Computed values

[rev-vdW-DF2//r2SCAN+rVV10] SiH2I2 adsorbed on hydroxylated wurtzite ZnO(0001), with 5.6 bridging OH per nm², coverage 0.92 per nm², reacted: split into SiH2 (on O) and 2 × I (on Zn), 2 I-Si bonds opened (remark: not checked against measurements; the slab has an unscreened polarization field; other products may be lower): reactive adsorption energy from the gas (negative if exothermic) = -5.05 eV
[vdW-DF2] N2O on bare TiN(111) (Ti termination), coverage 1.08 per nm², reacted: split into N2 (on Ti) and O (on Ti), 1 N-O bond opened (remark: the same calculation in r2SCAN+rVV10 missed its lab check; other products may be lower): reactive adsorption energy from the gas (negative if exothermic) = -9.15 eV
[r2SCAN+rVV10] atomic nitrogen on hydrogen-terminated germanium (111) with one hydrogen per top-layer germanium atom, coverage 0.80 per nm², reacted: NH (with H from the surface, on Ge) (remark: not checked against measurements; other products may be lower): reactive adsorption energy from the gas (negative if exothermic) = -3.39 eV
[HSE06-D3//r2SCAN+rVV10] hexafluorobutadiene adsorbed on bare β-Si3N4(0001), coverage 0.67 per nm², reacted: split into C2F3 (on N and Si), C2F2 (on N and Si) and F (on Si), 1 C-C and 1 C-F bonds opened (remark: not checked against measurements; the surface is metastable, as it has a lower form; other products may be lower): reactive adsorption energy from the gas (negative if exothermic) = -7.90 eV